{"formula": "reaction Ni(CH2CHCH2)(Cp)* → Ni(cyclo[CCHCHCHCH])(CH2CHCH2)* + H* on Ni/Si-terminated NiSi(111) precovered with 2.6 H per nm²", "case": "1.16 nm² cell", "xc": "rev-vdW-DF2", "remark": "this method missed its lab check on clean surfaces' barriers; the layer rearranges into a higher form than its reference, and a lower one may exist; any barrier to entering the layer is left out", "transition-state energy relative to the gas-phase reactant [eV]": -0.27}
{"formula": "H transfer to the surface (SiH3Cl* → SiH2Cl* + H*) on the Si-terminated (112) slab of tetragonal MoSi2 with a preadsorbed Br layer of 6.5 atoms nm⁻²", "case": "1.24 nm² cell", "xc": "optB88-vdW//rev-vdW-DF2", "remark": "the same calculation in rev-vdW-DF2 missed its lab check on clean surfaces' barriers; the layer has a lower arrangement that the search missed; the barrier may be too high, as the path starts above the reactants' lowest state; the surface itself rearranges; the layer rearranges into a higher form than its reference, and a lower one may exist", "transition-state energy relative to the gas-phase reactant [eV]": 0.65}
{"formula": "elementary step SiH3N(CH3)2* → SiH2N(CH3)2* + H* on CoSi(100) (Co/Si termination) precovered with 1.9 cyclopentadienyl (Cp) per nm²", "case": "1.56 nm² cell", "xc": "rev-vdW-DF2", "remark": "this method missed its lab check on clean surfaces' barriers", "transition-state energy relative to the gas-phase reactant [eV]": -1.84}
{"formula": "I loss from adsorbed AlI3 to give AlI2* and I* on the Al/Rh termination of RhAl(110) after preadsorption of 5.9 Cl atoms nm⁻²", "case": "1.01 nm² cell", "xc": "RPBE//rev-vdW-DF2", "remark": "the saddle has no imaginary mode on a rigid slab", "transition-state energy relative to the gas-phase reactant [eV]": 0.35}
{"formula": "reaction Si3H8* → SiH3SiH2* + SiH3* on Ni-terminated δ-Ni2Si(100) (axes b < a < c) precovered with 5.7 CO per nm²", "case": "1.05 nm² cell", "xc": "rev-vdW-DF2", "remark": "this method missed its lab check on clean surfaces' barriers; the barrier may be too high, as the path starts above the reactants' lowest state", "transition-state energy relative to the gas-phase reactant [eV]": -0.53}
{"formula": "reaction RuCp2* → Ru(cyclo[CCHCHCHCH])(Cp)* + H* on Ru(10-15) precovered with 11.8 H per nm²", "case": "1.69 nm² cell", "xc": "RPBE//rev-vdW-DF2", "transition-state energy relative to the gas-phase reactant [eV]": 1.15}
{"formula": "dissociation of TaI5* into TaI4* and I* on the Al-terminated Al3Ta(110) surface precovered with 17.2 Al atoms/nm²", "case": "1.4 nm² cell", "xc": "optB88-vdW//rev-vdW-DF2", "remark": "the same calculation in rev-vdW-DF2 missed its lab check on clean surfaces' barriers", "transition-state energy relative to the gas-phase reactant [eV]": -2.10, "change in transition-state energy from the clean surface, with both energies relative to the gas [eV]": 0.39}
{"formula": "reaction Ir(C2H4)2(acac)* → Ir(C2H4)(acac)* + C2H4* on Ir(211) precovered with 2.2 Si per nm²", "case": "1.82 nm² cell, acac: acetylacetonate", "xc": "RPBE//rev-vdW-DF2", "remark": "only an estimate, as no saddle converged", "transition-state energy relative to the gas-phase reactant [eV]": -0.19}
{"formula": "surface reaction Rh(hfac)(CO)2* -> Rh(hfac)(CO)* + CO* over the (211) facet of Rh precovered with 5.6 Al per nm²", "case": "1.78 nm² cell, hfac: hexafluoroacetylacetonate", "xc": "RPBE//rev-vdW-DF2", "transition-state energy relative to the gas-phase reactant [eV]": -2.52}
{"formula": "reaction Pt(CH3)3(Cp)* → Pt(CH2)(CH3)2(Cp)* + H* on Si-terminated PtSi(011) (axes b < a < c) precovered with 5.7 I per nm²", "case": "1.58 nm² cell", "xc": "RPBE//rev-vdW-DF2", "transition-state energy relative to the gas-phase reactant [eV]": 3.42}
{"formula": "reaction Al(EtCp)(CH3)2* → Al(EtCp)(CH3)* + CH3* on Al-terminated Ni2Al3(10-11)", "xc": "rev-vdW-DF2", "remark": "this method missed its lab check; the saddle has no imaginary mode on a rigid slab; the saddle is mainly another motion than the bond's breaking; further bonds break past the saddle", "transition-state energy relative to the gas-phase reactant [eV]": -1.81}
{"formula": "*N2H4 → *NH2NH + *H on PF3*-precovered Mo(110), 3.6 PF3* nm⁻²", "case": "1.12 nm² cell", "xc": "r2SCAN+rVV10//rev-vdW-DF2", "remark": "the same calculation in rev-vdW-DF2 missed its lab check on clean surfaces' barriers; the barrier may be too high, as the path starts above the reactants' lowest state; any barrier to entering the layer is left out", "transition-state energy relative to the gas-phase reactant [eV]": -1.56}
{"formula": "splitting of surface-bound MoO2Cl2 into adsorbed MoOCl2 and one oxygen adatom on the silicon-terminated (110) face of Mo3Si precovered with 14.8 hydrogen atoms per square nanometer", "case": "1.35 nm² cell", "xc": "rev-vdW-DF2", "remark": "this method missed its lab check on clean surfaces' barriers; the layer rearranges into a higher form than its reference, and a lower one may exist; a lower path, on which other bonds change too, may exist", "transition-state energy relative to the gas-phase reactant [eV]": -1.42, "change in transition-state energy from the clean surface, with both energies relative to the gas [eV]": 0.83}
{"formula": "the reaction Cu(hfac)(cod)* → Cu(cyclo[CH2CH2CHCHCH2CHCHCH])(hfac)* + H* on Al-terminated θ-CuAl2(001) precovered with 13.7 H per nm²", "case": "1.83 nm² cell, cod: 1,5-cyclooctadiene, hfac: hexafluoroacetylacetonate", "xc": "rev-vdW-DF2", "remark": "this method missed its lab check on clean surfaces' barriers; the surface itself rearranges; the layer rearranges into a higher form than its reference, and a lower one may exist; may include a further rebuilding of the surface; any barrier to entering the layer is left out", "transition-state energy relative to the gas-phase reactant [eV]": -1.17}
{"formula": "*SiHBr3 → *SiHBr2 + *Br on Mo5Si3(110) (Si-terminated)", "xc": "RPBE//rev-vdW-DF2", "transition-state energy relative to the gas-phase reactant [eV]": 0.79}
{"formula": "reaction Al(CH3)2Cl* → Al(CH3)Cl* + CH3* on Al/Ni-terminated NiAl(110) precovered with 3.0 (EtCp) per nm²", "case": "1.64 nm² cell", "xc": "optB88-vdW//rev-vdW-DF2", "remark": "the same calculation in rev-vdW-DF2 missed its lab check on clean surfaces' barriers", "transition-state energy relative to the gas-phase reactant [eV]": 0.55}
{"formula": "reaction Co(EtCp)2* → Co(cyclo[C(CHCH3)CHCHCHCH])(EtCp)* + H* on Si-terminated CoSi2(111) precovered with 4.0 CH3 per nm²", "case": "1.49 nm² cell", "xc": "rev-vdW-DF2", "remark": "this method missed its lab check on clean surfaces' barriers; any barrier to entering the layer is left out", "transition-state energy relative to the gas-phase reactant [eV]": -0.13}
{"formula": "reaction SiH3N(CH3)2* → N(CH3)2* + SiH3* on Si-terminated IrSi(011) (axes b < a < c) precovered with 3.8 N(CH3)2 per nm²", "case": "1.57 nm² cell", "xc": "RPBE//rev-vdW-DF2", "remark": "the layer rearranges into a higher form than its reference, and a lower one may exist; any barrier to entering the layer is left out; only an estimate, as no saddle converged", "transition-state energy relative to the gas-phase reactant [eV]": 1.89}